DFT results

ωB97M-V/SMD//B3LYP-D4 predicts that the fourth transition state in the aqueous cleavage of the Sn-O bond of Sn(OH)3-OGa(OH)2(H2O) (a cluster model of an oxide of In, Ga, Zn or Sn, such as IGZO or ITO) by H3PO4 (3 further explicit waters, etchant at 1 mol/L, a path on which the metal first binds the new group; at this point: Sn-O breaks) has an IAO net charge q(Sn) of the central atom of 1.99 e and an IAO-derived partial atomic charge on the O being displaced of -0.91 e.